DFT results

Si (Fd-3m) doped with 0.781 at.% substitutional O (3.9×10²⁰ cm⁻³), periodic array of neutral dopants, at the undoped r2SCAN lattice, site symmetry mm2, no spin-orbit coupling by LAK on r2SCAN geometries (remark: not checked against measurements; other states lie between the host-like edges) -> calculated change in the band gap on doping (between the host-like band edges) 0.030 eV